At the r²SCAN level, lacunar spinel GaTi4S8 (remark: has imaginary modes) shows a frequency of the most unstable phonon mode of -59 cm^-1 and a frequency of the highest phonon mode of 396 cm^-1.
According to r²SCAN, Ba3CrS5 (P6_3/mcm) (remark: has imaginary modes) has a frequency of the most unstable phonon mode of -141 cm^-1 and a frequency of the highest phonon mode of 327 cm^-1.
According to r²SCAN, Sr2ZnO3 (Immm) (remark: has imaginary modes) has a frequency of the most unstable phonon mode of -69 cm^-1, a frequency of the highest phonon mode of 603 cm^-1 and a maximum longitudinal phonon frequency at the Gamma point of 593 cm^-1.
At the r²SCAN level, Ba3In2WO9 (P-3m1) (remark: has imaginary modes) shows a frequency of the most unstable phonon mode of -60 cm^-1 and a frequency of the highest phonon mode of 824 cm^-1.
At the r²SCAN level, LaScGeO5 (C2/c) (remark: has imaginary modes) shows a frequency of the most unstable phonon mode of -25 cm^-1, a frequency of the highest phonon mode of 806 cm^-1 and a maximum longitudinal phonon frequency at the Gamma point of 794 cm^-1.
At the r²SCAN level, LiN3·H2O (P6_3/mcm) (remark: has imaginary modes) shows a frequency of the most unstable phonon mode of -47 cm^-1, a frequency of the highest phonon mode of 3576 cm^-1 and a maximum longitudinal phonon frequency at the Gamma point of 3576 cm^-1.
According to r2SCAN+rVV10, Ba2TiSe3S (Immm) (remark: has imaginary modes) has a frequency of the most unstable phonon mode of -121 cm^-1.
At the r²SCAN level, CaPtF5 (C2/c) (remark: has imaginary modes) shows a frequency of the most unstable phonon mode of -22 cm^-1, a frequency of the highest phonon mode of 660 cm^-1 and a maximum longitudinal phonon frequency at the Gamma point of 660 cm^-1.